Simulation summary

crystal; functional; energy from the start [eV]
Si: the Si(001) surface with 1 Cl, 1 P and 4 H added, structure 24314c; PBEsol; -4.22